Computed values

We ran r²SCAN+SOC on tetragonal CsRbH2Cl4 (space group #97) and found that its calculated minimum direct band gap is 5.956 eV.
When a La atom occupying a Sr lattice site (LaSr) in cubic Sr2TiAlO6 (space group #225) (1 out of 8) is calculated with optB86b-vdW (remark: doubtful: it includes the strain energy of another functional's geometry), the ΔE_sub is -3.38 eV.
When tetragonal CoAuSn4 (space group #123) is calculated with BLYP, the average DOS within approximately ±0.4 eV of the Fermi level is 0.645 states/eV per atom.
When a Ba atom occupying a K lattice site (BaK) (12-fold site) in rhombohedral K8Na3Tl13 (space group #166) (1 out of 8) is calculated with r2SCAN, the ΔE_sub is -0.55 eV.
We ran PBEsol on the (311) surface of IrPt3 (space group Pm-3m) (11.7 Å film) and found that its surface energy is 2.37 J/m^2.
We ran PBEsol on a neutral Ir monovacancy (VIr) (site 3 of 3) in orthorhombic WIr2Rh (space group #38) (supercell of 32 atoms) and found that its average DOS within approximately ±0.4 eV of the Fermi level is 0.613 states/eV per atom.
When the trigonal Mg6Pt2Ag (10-10) surface (space group #164) (film thickness 11.9 Å) is calculated with r²SCAN+SOC, the E_vac − E_F is 3.76 eV.
We ran HSE06 on the rhombohedral Sc3ZnN (10-10) surface (space group #167) (film thickness 5.3 Å) and found that its calculated band-gap energy is 0.00 eV.
We ran r2SCAN on SrZn (space group Pnma) and found that its formation enthalpy is -0.20 eV/atom.
We ran r2SCAN on a neutral Zr monovacancy (VZr) in monoclinic Zr2Ta2WC5 (space group #12) (30-atom supercell, elemental reference states) and found that its ΔE_f is 5.47 eV.
We ran r2SCAN on a Re atom occupying an Al lattice site (ReAl) in cubic MnAl (space group #221) (1 out of 16) (remark: doubtful) and found that its cell spin magnetic moment is 52.81 μB.
When Mg5Zn4Al4 (space group P-1) is calculated with SOGGA, the average DOS within approximately ±0.4 eV of the Fermi level is 0.397 states/eV per atom.
When the monoclinic TiSiO4 (001) surface (space group #14) (film thickness 9.5 Å) is calculated with LDA+U (remark: doubtful: it includes the strain energy of another functional's geometry), the surface energy is 1.75 J/m^2.
When a neutral Hg monovacancy (VHg) in cubic ordered Hg0.75Zn0.25S (space group #215) (32-atom supercell, elemental reference states) is calculated with r2SCAN, the ΔE_f is 2.66 eV.
When trigonal LaCu2InO4 (space group #164) is calculated with PBEsol, the bulk modulus B is 113 GPa.
When monoclinic CuIrRu8Ni6 (space group #12) is calculated with r2SCAN, the average DOS within approximately ±0.4 eV of the Fermi level is 1.262 states/eV per atom and the mixing energy relative to CuRu4Ni3 and IrRu4Ni3 in the P2/m structure is 3.153 meV atom⁻¹.